LAK on r²SCAN geometries predicts that a Zn atom (bonded to 5 O; to 4 O without the defect; 2.35 Å from the defect) at interstitial H (charge -1; as a hydroxyl; nearest metals Zn at 2.3 Å, Zn at 2.3 Å, Zn at 2.4 Å, Zn at 2.4 Å and Zn at 2.5 Å) in amorphous Ga-Zn mixed oxide with a molar Ga-to-Zn ratio of 1:5 (remark: such values missed their lab check; a learned potential made the glass; it may ionize in a larger cell; metals trap two of the electrons, and in HSE06 such forms are almost never as stable as charge +1; includes a lasting rearrangement of the glass) has a ⁶⁷Zn quadrupolar coupling constant C_Q of 12.5 MHz.
HSE06 on r²SCAN geometries gives a Zn atom (bonded to 4 O and 1 H; to 4 O without the defect; 1.79 Å from the defect) at an O vacancy with one H 2.3 Å away (charge -1; as H on metal; the missing O was bonded to 1 In and 4 Zn; the metals nearest to the vacant site are Zn at 1.5 Å, Zn at 1.7 Å, Zn at 2.0 Å, Zn at 2.4 Å and In at 2.4 Å) in amorphous In-Zn mixed oxide with a molar In-to-Zn ratio of 1:5 (remark: such values missed their lab check; a learned potential made the glass; it may ionize in a larger cell; metals trap two of the electrons, and in HSE06 such forms are almost never as stable as charge +1) a ⁶⁷Zn quadrupolar coupling constant C_Q of 16.7 MHz.
LAK on r²SCAN geometries gives a Zn atom (bonded to 2 O and 2 H; to 3 O without the defect; 1.55 Å from the defect) at an O vacancy holding two H (charge 0; as two H on metals; the missing O was bonded to 4 Zn; nearest metals Zn at 1.6 Å, Zn at 1.8 Å, Zn at 2.3 Å, Zn at 2.6 Å and Zn at 3.4 Å) in amorphous Ga-Zn mixed oxide with a molar Ga-to-Zn ratio of 1:2 (remark: such values missed their lab check; a learned potential made the glass; the sign means little, as η is near 1) a ⁶⁷Zn quadrupolar coupling constant C_Q of 15.4 MHz.
HSE06 on r²SCAN geometries gives a Zn atom (bonded to 4 O; 2.60 Å from the defect) at interstitial H (charge -1; as H on metal; nearest metals Zn at 1.6 Å, Zn at 1.8 Å, Zn at 2.6 Å, Ga at 2.9 Å and Ga at 3.4 Å) in amorphous indium gallium zinc oxide with an atomic ratio of In:Ga:Zn = 1:3:6 (remark: such values missed their lab check; a learned potential made the glass; usually not the lowest form at this charge; includes a lasting rearrangement of the glass; the sign means little, as η is near 1) a ⁶⁷Zn quadrupolar coupling constant C_Q of -36.8 MHz.